Compound & Case & Method & Remark & Trap energy E_T − E_V for the +1/-2 transition, with respect to the a-HfO2 valence band [eV] \\
\hline
interstitial O near the interface of amorphous HfO2 on amorphous Al2O3 & 0.9 Å into the amorphous HfO2 from interface 1, bonded to 1 Hf + 1 O at charge +2, bonded to 2 Al + 1 Hf at charge -2 & r2SCAN & one site in one model; a metastable level in HSE06; the glass itself may hold the carrier; includes a wider rearrangement of the stack; not converged with the cell's size; its depth differs with its charge; the same calculation in HSE06 missed its lab check & 0.81 \\